1. a-InGaZnO<sub>4</sub> model prepared by cooling at 3 K/ps, Ga atom (bonded to 4 O; 2.85 Å from the defect) at an O vacancy holding two H (charge 0; as two H on metals; the missing O was bonded to 2 In and 1 Zn; nearest metals In at 2.0 Å, In at 2.1 Å, Zn at 2.2 Å, Ga at 2.9 Å and Zn at 3.3 Å): r²SCAN (remark: such values missed their lab check; a learned potential made the glass) ⁷¹Ga quadrupolar coupling constant C_Q 23.2 MHz, asymmetry parameter of the nuclear quadrupole interaction 0.42